DFT results

When an O atom (bonded to 1 In and 2 Ga; 3.32 Å from the defect) at interstitial H (charge +1; as a hydroxyl; nearest metals Zn at 2.4 Å, In at 2.6 Å, In at 2.7 Å, Ga at 2.9 Å and In at 3.4 Å) in low-density a-InGaZnO4 (ρ = 5.53 g/cm³) is calculated with r²SCAN (remark: not checked against measurements; a learned potential made the glass; includes a lasting rearrangement of the glass; without the cell's charged background, about 0.2 eV higher per unit of positive charge; with the core hole its sign may differ), the initial-state oxygen 1s core-electron binding energy minus its mean value in the film without defects is 0.81 eV and the change in the atom's initial-state O 1s binding energy on introducing the defect is 0.06 eV.

When an O atom (bonded to 3 In and 1 Ga; 3.92 Å from the defect) at interstitial H (charge -1; as H on metal; nearest metals Zn at 1.6 Å, Ga at 1.8 Å, In at 3.0 Å, In at 3.2 Å and Zn at 3.3 Å) in amorphous indium gallium zinc oxide with an atomic ratio of In:Ga:Zn = 2:1:1 is calculated with r²SCAN (remark: not checked against measurements; a learned potential made the glass; usually not the lowest form at this charge; without the cell's charged background, about 0.2 eV higher per unit of positive charge; with the core hole its sign may differ), the initial-state oxygen 1s core-electron binding energy minus its mean value in the film without defects is 0.03 eV and the change in the atom's initial-state O 1s binding energy on introducing the defect is -0.38 eV.

We ran r²SCAN on an O atom (bonded to 3 In; to 4 In without the defect; 1.36 Å from the defect) at interstitial H (charge +1; as a hydroxyl; nearest metals In at 2.6 Å, In at 2.6 Å, In at 2.7 Å, In at 2.8 Å and In at 2.8 Å) in a-InZnO (In:Zn = 1:1) (remark: not checked against measurements; a learned potential made the glass; includes a lasting rearrangement of the glass; without the cell's charged background, about 0.2 eV higher per unit of positive charge; with the core hole its sign may differ) and found that its initial-state oxygen 1s core-electron binding energy minus its mean value in the film without defects is 0.38 eV and its change in the atom's initial-state O 1s binding energy on introducing the defect is -0.35 eV.

We ran r²SCAN on an O atom (bonded to 4 In; 2.99 Å from the defect) at an O vacancy holding two H (charge +2; as one H on metal and a hydroxyl; the missing O was bonded to 2 In, 1 Ga and 1 Zn; nearest metals In at 2.1 Å, Zn at 2.2 Å, In at 2.2 Å, Ga at 2.4 Å and Ga at 3.7 Å) in amorphous indium gallium zinc oxide with an atomic ratio of In:Ga:Zn = 10:1:1 (remark: not checked against measurements; a learned potential made the glass; without the cell's charged background, about 0.2 eV higher per unit of positive charge; with the core hole its sign may differ) and found that its initial-state oxygen 1s core-electron binding energy minus its mean value in the film without defects is 0.36 eV and its change in the atom's initial-state O 1s binding energy on introducing the defect is 0.10 eV.

We ran r²SCAN on an O atom (bonded to 2 In and 2 Zn; 2.55 Å from the defect) at interstitial H (charge -1; as a hydroxyl; nearest metals Zn at 2.3 Å, Zn at 2.5 Å, Zn at 2.6 Å, In at 2.9 Å and Zn at 2.9 Å) in amorphous In-Ga-Zn oxide (In:Ga:Zn = 1:1:2) (remark: not checked against measurements; a learned potential made the glass; it may ionize in a larger cell; metals trap two of the electrons, and in HSE06 such forms are almost never as stable as charge +1; includes a lasting rearrangement of the glass; without the cell's charged background, about 0.2 eV higher per unit of positive charge; with the core hole its sign may differ) and found that its initial-state oxygen 1s core-electron binding energy minus its mean value in the film without defects is -0.18 eV and its change in the atom's initial-state O 1s binding energy on introducing the defect is 0.14 eV.

When an O atom (bonded to 3 Ga and 1 Zn; 2.55 Å from the defect) at an O vacancy (charge +2; the missing O was bonded to 3 Ga; nearest metals Ga at 2.3 Å, Ga at 2.6 Å, Ga at 2.8 Å, Ga at 2.8 Å and Zn at 2.9 Å) in amorphous In-Ga-Zn oxide (In:Ga:Zn = 1:3:2) is calculated with r²SCAN (remark: not checked against measurements; a learned potential made the glass; without the cell's charged background, about 0.2 eV higher per unit of positive charge; with the core hole its sign may differ), the initial-state oxygen 1s core-electron binding energy minus its mean value in the film without defects is 0.39 eV and the change in the atom's initial-state O 1s binding energy on introducing the defect is 0.22 eV.

When an O atom (bonded to 3 In and 1 Zn; 3.65 Å from the defect) at interstitial H (charge -1; as a hydroxyl; nearest metals Ga at 2.7 Å, Zn at 2.7 Å, In at 2.9 Å, In at 2.9 Å and In at 3.1 Å) in amorphous indium gallium zinc oxide with an atomic ratio of In:Ga:Zn = 2:2:1 is calculated with r²SCAN (remark: not checked against measurements; a learned potential made the glass; metals trap two of the electrons, and in HSE06 such forms are almost never as stable as charge +1; without the cell's charged background, about 0.2 eV higher per unit of positive charge; with the core hole its sign may differ), the initial-state oxygen 1s core-electron binding energy minus its mean value in the film without defects is 0.06 eV and the change in the atom's initial-state O 1s binding energy on introducing the defect is -0.14 eV.

We ran r²SCAN on an O atom (bonded to 3 In and 1 Zn; 2.85 Å from the defect) at an O vacancy holding one H (charge +1; as H on metal; the missing O was bonded to 2 In and 1 Zn; nearest metals In at 1.9 Å, In at 2.2 Å, Zn at 3.0 Å, Ga at 3.2 Å and In at 3.7 Å) in amorphous In-Ga-Zn oxide (In:Ga:Zn = 3:1:1) (remark: not checked against measurements; a learned potential made the glass; includes a lasting rearrangement of the glass; without the cell's charged background, about 0.2 eV higher per unit of positive charge; with the core hole its sign may differ) and found that its initial-state oxygen 1s core-electron binding energy minus its mean value in the film without defects is -0.16 eV and its change in the atom's initial-state O 1s binding energy on introducing the defect is 0.04 eV.